First-principles data

zinc-blende SiGe [F-43m, no. 216], B_Ge–P_Ge center, an ordered alloy, charge 0, Cs symmetry, atom: the defect's B, with 4 Si as neighbours by r2SCAN meta-GGA -> ωE (stiffest axis, all other atoms clamped) 553 1/cm, Einstein-oscillator wavenumber ν̃_E for one atom vibrating along its second-stiffest axis in an otherwise rigid lattice 546 1/cm, lowest principal Einstein frequency of the atom with the rest of the lattice held fixed 521 1/cm
CH3C(CH2)OH adsorbed on Ir(100) by optB88-vdW//rev-vdW-DF2 (remark: the same calculation in rev-vdW-DF2 missed its lab check) -> chemisorption or physisorption energy (negative if bound) -1.79 eV, formation energy relative to CH4(g), H2O(g) and H2(g) 1.52 eV
the gas-phase dissociative ionization e⁻ + Zn(SiCl3)Cl → ZnCl⁺ + SiCl3 + 2 e⁻ by CCSD(T)//ωB97X-D3(BJ) (remark: not checked against measurements) -> thermochemical threshold Eth(0 K) 12.03 eV
amorphous In-Zn oxide (In:Zn = 1:2), In atom (bonded to 5 O; 3.53 Å from the defect) at an O vacancy holding one H (charge +1; as H on metal; the missing O was bonded to 1 In and 3 Zn; nearest metals Zn at 1.9 Å, Zn at 2.0 Å, In at 2.3 Å, Zn at 2.6 Å and Zn at 3.4 Å) by HSE06 on r2SCAN geometries (remark: such values missed their lab check, which had only other elements; a learned potential made the glass) -> ¹¹⁵In quadrupolar coupling constant C_Q -110 MHz
zinc-blende GaP [F-43m, no. 216], Nb_Ga center, total magnetization (μB): 1 for q = +1, 2 for q = 0 by HISS (remark: such values missed their lab check) -> vertical emission energy for radiative capture of an electron by the defect in charge state +1 1.83 eV, E_abs for electron photoemission to the conduction band from q = 0 (vertical) 2.12 eV, vertical emission energy for radiative capture of a hole by the defect in charge state 0 0.43 eV, vertical photoionisation energy for hole release from charge state +1 0.71 eV
interstitial Ni in amorphous Al2SiO5, Fermi level at the middle of the band gap by DD-PBE0 on r2SCAN geometries (remark: not checked against measurements; a learned potential made the glass) -> energetically favoured charge state 2 e
amorphous Ga-Zn oxide (Ga:Zn = 5:1), O atom (bonded to 3 Ga at 1.84 to 1.97 Å), defect-free, quenched sample 3 by r2SCAN meta-GGA (remark: such values missed their lab check; a learned potential made the glass) -> electric quadrupole coupling constant C_Q of the O-17 nucleus 5.68 MHz, asymmetry parameter of the nuclear quadrupole interaction 0.30
gas-phase oxidative addition NbCp(CO)3 + CH3CH2I → Nb(C2H5)CpI(CO)3 by r2SCAN-D4//ωB97X-D3(BJ) (remark: the same calculation in ωB97M-V missed its lab check on activation energies; backside and radical paths weren't searched) -> Δ‡H at 298 K (singlet PES, referenced to separated reactants) -0.7 kJ mol⁻¹